Calculated properties

Q: What does r2SCAN+U give for FeTi2O5 in Cmcm?
A: The crystallographic density D$_{x}$ is 4.14 g/cc and the formation energy with respect to competing phases is 2 meV atom⁻¹.

Task: estimate the r2SCAN+U+rVV10 result for tetragonal VMg$_{4}$O$_{5}$ in I4/m, no. 87.
Answer: crystallographic density D$_{x}$ 4.02 g/cc and formation energy with respect to competing phases 11 meV atom⁻¹

Task: estimate the r2SCAN+U result for orthorhombic Fe$_{2}$GaO$_{5}$B in Pbam, no. 55.
Answer: crystallographic density D$_{x}$ 5.10 g/cc and formation energy with respect to competing phases -11 meV atom⁻¹

Task: estimate the r2SCAN+rVV10 result for triclinic ordered Sb$_{2}$Se$_{2.625}$S$_{0.375}$ in P$\bar{1}$, no. 2.
Answer: crystallographic density D$_{x}$ 5.58 g/cc, formation energy with respect to competing phases 2 meV atom⁻¹ and energy of cohesion 3.06 eV/atom

Task: estimate the r²SCAN result for CaSiAs2 in I-42d.
Answer: crystallographic density D$_{x}$ 3.75 g/cc, formation energy with respect to competing phases 73 meV atom⁻¹ and energy of cohesion 3.82 eV/atom

Q: What does r²SCAN give for hexagonal Zr$_{5}$HfN$_{6}$ in P6$_{3}$/mcm, no. 193?
A: The crystallographic density D$_{x}$ is 8.28 g/cc, the formation energy with respect to competing phases is 0 meV atom⁻¹, the energy of cohesion is 7.25 eV/atom and the DOS at the Fermi level is 0.08 per eV per atom.

Q: What does r²SCAN give for orthorhombic Hf$_{2}$Ca$_{3}$O$_{7}$ in Ccce, no. 68?
A: The crystallographic density D$_{x}$ is 6.06 g/cc, the formation energy with respect to competing phases is 78 meV atom⁻¹ and the energy of cohesion is 6.74 eV/atom.

Task: estimate the r²SCAN result for hexagonal ZnNi$_{3}$YB in P6/mmm, no. 191.
Answer: crystallographic density D$_{x}$ 7.43 g/cc, formation energy with respect to competing phases -57 meV atom⁻¹, energy of cohesion 4.82 eV/atom and DOS at the Fermi level 0.37 per eV per atom

Task: estimate the r²SCAN result for monoclinic Ti$_{6}$CN$_{2}$ in C2/m, no. 12.
Answer: crystallographic density D$_{x}$ 4.71 g/cc, formation energy with respect to competing phases 26 meV atom⁻¹, energy of cohesion 6.24 eV/atom and DOS at the Fermi level 0.44 per eV per atom

Task: estimate the r²SCAN result for Sr3Fe2O7 in I4/mmm.
Answer: crystallographic density D$_{x}$ 5.49 g/cc, formation energy with respect to competing phases 0 meV atom⁻¹, energy of cohesion 5.31 eV/atom and DOS at the Fermi level 0.12 per eV per atom

Task: estimate the optB86b-vdW result for rhombohedral Pd$_{2}$Se$_{3}$ in R$\bar{3}$m, no. 166.
Answer: crystallographic density D$_{x}$ 7.63 g/cc, formation energy with respect to competing phases 26 meV atom⁻¹ and DOS at the Fermi level 0.34 per eV per atom

Task: estimate the r2SCAN+rVV10 result for orthorhombic SbS$_{2}$H in Pnma, no. 62.
Answer: crystallographic density D$_{x}$ 3.84 g/cc, formation energy with respect to competing phases -13 meV atom⁻¹ and energy of cohesion 3.10 eV/atom

Task: estimate the r²SCAN result for tetragonal SnHgK$_{2}$Te$_{4}$ in I$\bar{4}$2m, no. 121.
Answer: crystallographic density D$_{x}$ 5.36 g/cc, formation energy with respect to competing phases -15 meV atom⁻¹ and energy of cohesion 2.51 eV/atom

When VInO4 (phase not stated) is measured, the density is 4.61 g/cm³ (crystalline phase).
Q: What does r²SCAN give for triclinic VInO$_{4}$ in P$\bar{1}$, no. 2?
A: The crystallographic density D$_{x}$ is 5.61 g/cc and the energy of cohesion is 5.30 eV/atom.

Q: What does r2SCAN+U+rVV10 give for monoclinic SrCo$_{4}$Te$_{4}$O$_{12}$Cl$_{2}$ in C2/c, no. 15?
A: The crystallographic density D$_{x}$ is 4.98 g/cc and the formation energy with respect to competing phases is 20 meV atom⁻¹.

In the lab, CaS (Fm-3m) shows a density of 2.56 g/cm³ (oldhamite) and a cohesive energy of 4.85 eV per atom (rock-salt).
Task: estimate the r2SCAN+rVV10 result for rock-salt CaS in Fm-3m.
Answer: crystallographic density D$_{x}$ 2.62 g/cc, formation energy with respect to competing phases -400 meV atom⁻¹ and energy of cohesion 5.13 eV/atom